Crystal	System	Theory	Remark	Vacuum-level shift ΔE_vac from the unmodified surface, with the slab-interior potential as reference [eV]
HCl-covered Si(100), 0.8 molecules/nm² adsorbed on the clean p(2×2) buckled-dimer reconstruction	1.18 nm² supercell	HSE06//r2SCAN+rVV10	r2SCAN+rVV10 missed its lab check on level shifts	0.09
initially bare (110)-oriented rutile TiO₂ after replacement of 5.2 × 10¹⁴ O atoms/cm² with 2 Br per atom removed	1.15 nm² supercell	HSE06//r2SCAN+rVV10	a rebuilt layer, which a real surface needn't reach; sensitive to the slab's thickness	0.88
hydroxylated β-Ga₂O₃(010) surface (initially 5.8 terminal OH nm⁻² and 5.8 bridging OH nm⁻²) at an adsorbed HCl coverage of 4.4 nm⁻²	1.37 nm² supercell	rev-vdW-DF2//r2SCAN+rVV10	-	1.12
initially bare amorphous Al2O3, after replacing 7.2 O per nm² by 2 F each	1.11 nm² cell	rev-vdW-DF2//r2SCAN+rVV10	a rebuilt layer, which a real surface needn't reach; one patch of a glass that a learned potential made; the slab may be too thin	1.02